DFT results

interstitial O in amorphous Ga-Zn oxide (Ga:Zn = 5:1), charge -1, with O bonded to Ga at 1.83 Å, Zn at 1.87 Å, Ga at 1.89 Å
functional: r2SCAN
remark: a learned potential made the glass
AIM charge q(O) of that atom: -1.29 e

antipolar orthorhombic (Pbca) ZrO2 with Ca on 3.12% of the cation sites and Mo on 3.12% of the cation sites, stress-free, one quasi-random Zr30CaMoO64 cell
functional: HSE06 on r2SCAN+rVV10 geometries
remark: not checked against measurements
relative energy (polar Pca2_1 phase = 0): -6.1 meV per formula unit

(101̄0)-plane 180° domain wall of wz-Al₀.₇₄₁Mg₀.₁₃₀Hf₀.₁₃₀N, the zigzag inversion boundary IDB*, one random arrangement of 216 sites
functional: r2SCAN+rVV10
remark: not checked against measurements
wall energy: 175 mJ/m²
average domain wall migration barrier per unit area for a one-step advance of a flat wall: 345 mJ/m²

the reaction HCl* → Cl* + H* on Si-terminated tetragonal MoSi2(112) precovered with 4.8 Si per nm², 1.24 nm² cell
functional: harmonic transition-state theory on rev-vdW-DF2
remark: this method missed its lab check on clean surfaces' barriers
log10 of the forward rate constant in s⁻¹ at 200 °C: 10.6
log10 of the forward rate constant in s⁻¹ at 300 °C: 10.8
log10 of the forward rate constant in s⁻¹ at 400 °C: 10.9
common logarithm of the reaction probability per molecule striking the surface from the gas at 300 °C: -0.5